{"compound": "orthorhombic Ir2CoNiRh2Al8", "space_group": "#44", "method": "MACE-MPA-0 (machine-learned potential)", "formation energy [eV/atom]": -0.79}
{"compound": "triclinic AuAg5Zn6", "space_group": "#2", "system": "V_Zn× (12-fold site), 24-atom host supercell", "method": "DFT-PBEsol", "remark": "doubtful: the k-mesh, or the interpolation on it, may be too coarse", "density of states within about 0.4 eV of the Fermi energy [states/eV per atom]": 0.271}
{"compound": "orthorhombic CuGa2AsSe2 (010)", "space_group": "#36", "system": "6.8 Å thick film", "method": "HSEsol", "ionization energy [eV]": 5.67}
{"compound": "Zr2Co3Si5", "space_group": "C2/c", "system": "neutral Co-on-Si antisite (site 2 of 3), 40-atom cell, from the pure elements", "method": "DFT-HSE06", "remark": "doubtful: it includes the strain energy of another functional's geometry", "E_f [eV]": 0.92}
{"compound": "rhombohedral MgNi2IrO6", "space_group": "#146", "system": "V_Ni× (site 2 of 2), 40-atom supercell, referenced to the pure elements", "method": "DFT-HSE06", "remark": "doubtful: it includes the strain energy of another functional's geometry", "E_f [eV]": 5.97}
{"compound": "hexagonal IrCo6", "space_group": "#187", "system": "Pd_Co (site 4 of 7), 2.08% Pd doping", "method": "DFT-PBEsol", "cell parameter a [Å]": 2.543, "lattice constant c [Å]": 28.06, "average distance from the dopant site to its 12 nearest neighbors [Å]": 2.573, "volumetric strain based on volume per atom [%]": 0.735}
{"compound": "FeRh2Sn", "space_group": "I4/mmm", "system": "(100) surface, 8.2 Å film", "method": "DFT-r2SCAN", "nearest-neighbor distance averaged over all atoms [Å]": 2.641, "slab thickness between the outermost nuclei [Å]": 6.639, "shortest interatomic distance [Å]": 2.575}
{"compound": "Ta4W", "space_group": "I4/m", "system": "(100) surface, 7.3 Å film", "method": "DFT-r2SCAN", "vacuum work function [eV]": 4.04}
{"compound": "Zr2In", "space_group": "P63/mmc", "system": "(10-10) surface, 8.7 Å film", "method": "vdW-DF3-opt1", "vacuum work function [eV]": 4.05}
{"compound": "KBa2TlI6", "space_group": "R3", "system": "neutral Ba vacancy (site 2 of 2), 30-atom cell, from the pure elements", "method": "AM05", "remark": "doubtful: it includes the strain energy of another functional's geometry", "E_f [eV]": 6.18}
{"compound": "tetragonal NiCuAl2 (110)", "space_group": "#123", "system": "8.2 Å thick film", "method": "DFT-HSE06", "computed bandgap energy [eV]": 0.00}
{"compound": "tetragonal ScRhPtIn", "space_group": "#119", "method": "DFT-PBEsol", "elastic stiffness constant C13 [GPa]": 145.7, "elastic stiffness constant C33 [GPa]": 229.5, "elastic stiffness constant C44 [GPa]": 90.77, "VRH Poisson's ratio": 0.318, "polycrystalline P-wave velocity [km s⁻¹]": 4.749, "aggregate shear-wave velocity VS [km s⁻¹]": 2.452}
{"compound": "CaMg2Cu2", "system": "(010)-oriented film, ≈9-Å-thick layer, indices in the ordered crystal's lattice basis", "method": "DFT-PBEsol", "vacuum work function [eV]": 3.37}
{"compound": "rhombohedral Sc2CdSnO6", "space_group": "#146", "system": "V_Sc× (site 1 of 2), 40-atom host supercell", "method": "DFT (LDA)", "total spin moment per cell [Bohr magnetons]": 3, "largest on-site spin moment [Bohr magnetons]": 0.586}
{"compound": "Ru3Ir2NiAl2", "space_group": "P4/mmm", "system": "(110) surface, 3.9 Å film", "method": "r2SCAN+rVV10", "E_surf [J/m²]": 3.02}
{"compound": "tetragonal IrPdZnSn (100)", "space_group": "#119", "system": "8.3 Å thick film", "method": "DFT-r2SCAN", "E_surf [J/m²]": 1.25}
{"compound": "MgMn2SnO6", "space_group": "R3", "system": "N substituting for O (site 1 of 2), 1 in 24", "method": "DFT-PBEsol", "total spin moment per cell [Bohr magnetons]": 31, "largest on-site spin moment [Bohr magnetons]": 3.625}
{"compound": "trigonal Co2Ag (10-10)", "space_group": "#164", "system": "6.8 Å thick film", "method": "DFT-PBEsol", "E_surf [J/m²]": 1.54}
{"compound": "Cu2Zn3", "space_group": "Fdd2", "system": "(010) surface, 9.2 Å film", "method": "PET-OMat-S (machine-learned potential)", "E_surf [J/m²]": 1.17}
{"compound": "Nb5CrMn4", "space_group": "P4/mmm", "system": "(110) surface, 8.6 Å film", "method": "HSE12", "net magnetic moment μ [μ_B/atom]": 0.71}
{"compound": "tetragonal Al7PSb6", "space_group": "#119", "system": "P_Al× (site 1 of 4), 28-atom supercell, referenced to the pure elements", "method": "DFT (LDA)", "remark": "doubtful: it includes the strain energy of another functional's geometry", "E_f [eV]": 1.78}
{"compound": "cubic Mo3Ni", "space_group": "#223", "system": "Pb_Mo, 1-in-24 replacement", "method": "DFT-PBEsol", "density of states within about 0.4 eV of the Fermi energy [states/eV per atom]": 1.019}
{"compound": "tetragonal CaPd2InGa (100)", "space_group": "#129", "system": "4.3 Å thick film", "method": "DFT-HSE06", "remark": "doubtful: it includes the strain energy of another functional's geometry", "E_surf [J/m²]": 0.91}
{"compound": "Na3Sr3P2Sb", "space_group": "P31m", "system": "S substituting for P, 1 in 6", "method": "DFT (LDA)", "computed largest spacing between adjacent energy levels near the Fermi level [eV]": 0.765, "computed highest occupied to lowest unoccupied eigenvalue gap [eV]": 0.000}
{"compound": "tetragonal ordered Hf0.25Zr0.75N", "space_group": "#123", "system": "P_N (next to 6 Zr), 1-in-16 replacement", "method": "DFT-PBEsol", "density of states within about 0.4 eV of the Fermi energy [states/eV per atom]": 0.335}
{"compound": "NbMoB2", "space_group": "Amm2", "system": "V substituting for Nb, 1 in 7", "method": "BEEF-vdW", "density of states within about 0.4 eV of the Fermi energy [states/eV per atom]": 0.400}
{"compound": "alpha-nickel monosulfide", "system": "P_S, -1.5% equibiaxial strain parallel to (0001), P doping level 16.7%", "method": "DFT (LDA)", "density of states within about 0.4 eV of the Fermi energy [states/eV per atom]": 0.589}
{"compound": "monoclinic HfS2Br2", "space_group": "#12", "system": "nanosheet, 2 ML", "method": "HSE06+D3", "computed lowest direct band-gap energy E_dir [eV]": 2.734}
{"compound": "tetragonal MgCu5O8", "space_group": "#119", "system": "Au_Cu (4-fold site), 1-in-10 replacement", "method": "DFT-PBEsol", "remark": "not the ground state", "cell parameter a [Å]": 5.868, "lattice constant c [Å]": 8.423, "average distance from the dopant site to its 4 nearest neighbors [Å]": 2.099, "volumetric strain based on volume per atom [%]": 3.022}
{"compound": "monoclinic GaAl6P3As4", "space_group": "#12", "system": "Be_Al (next to 5 As and 1 P), 1-in-18 replacement", "method": "DFT-PBEsol", "energy of substitution [eV]": 1.09}
{"compound": "In3Ga2P4Sb", "space_group": "Cm", "system": "(010) surface, 8.2 Å film", "method": "DFT-r2SCAN", "EA [eV]": 3.88}
{"compound": "hexagonal CaPd4Al6", "space_group": "#187", "system": "Pt_Pd (9-fold site), 1-in-12 replacement", "method": "DFT-r2SCAN", "energy of substitution [eV]": -0.88}